Calculated properties

KFeSiO4 (P2_1/c) by r²SCAN+U -> mean atomic volume 15.1 A^3/atom
Zn4TiO5 (P-1) by r²SCAN+U -> magnetic moment 0.00 Bohr magnetons per atom
Ba3MoOSe4 (Pnma) by r2SCAN meta-GGA -> mean atomic volume 27.9 A^3/atom
ReMnC (P6_3mc) by r2SCAN meta-GGA -> bulk modulus B 225 GPa